First-principles data

Within rev-vdW-DF2, Ge3As2Te6 in Cm is found to have a mass per unit volume of 6.19 g/cm³. Measurements on Ge3As2Te6 (trigonal, R-3m) find a density of 6.29 g/cm³ (X-ray density).

Cu2Ga3AsSe2S2 in I-4m2 was studied in DFT-r2SCAN, where its modulus of rigidity equals 37 GPa and its Young's modulus (Y) equals 96 GPa.

Within a learned potential, quasi-harmonic to first order, on a structure that the potential relaxed and DFT didn't, CaAl4As4 in P-3m1 is found to have an axial thermal expansivity (1/c)(dc/dT) at 300 K from an ML potential of 7.1 ×10⁻⁶ K⁻¹.

Within DFT-r2SCAN, the (100) facet of ZnHf2Zr3Ta2O16 in P21 is found to have a surface energy γ of 1.37 J m⁻².

Pt4Ge3SiTe4 in R3 (temperature: 300, bands: hse06, carriers: holes, doping: 19) was studied in strained cells' levels (r2SCAN, without spin-orbit coupling), where its hole deformation potential equals 2.5 eV.

K2BaBeI6 in Cmc21 was studied in DFT-r2SCAN, where its modulus of rigidity equals 4 GPa and its Young's modulus (Y) equals 11 GPa.

Lu4Be3O9 in Pnn2 was studied in r2SCAN0, where its magnetic moment per atom equals 0.00 μB/atom.

Sc2AsS in R-3m (spin-orbit: if heavy) was studied in phonons alone in r2SCAN, at 300 K, where its r2SCAN electron-phonon resistivity at 300 K, SOC-corrected where applicable equals 18.29 μΩ·cm and its electron λ_mfp (300 K, r2SCAN, any SOC correction applied) equals 8.0 nm.

DyNi3Al9 in R32 was studied in DFT-r2SCAN, where its highest Γ-point phonon frequency without LO–TO splitting equals 432 1/cm, its min. optical phonon freq. equals 107 1/cm and its phonon ω_rms equals 266 1/cm.

Ti3Pt2AuO in Fd-3m was studied in DFT-PBEsol, where its E_form equals -1.21 eV atom⁻¹.

BaCu2Sb4 in Fddd was studied in r2SCAN+rVV10, where its V/N equals 28.5 Å^3/atom.

Within DFT-r2SCAN, Ga6GeAs4Te5 in Imm2 is found to have an E_form of -0.33 eV atom⁻¹.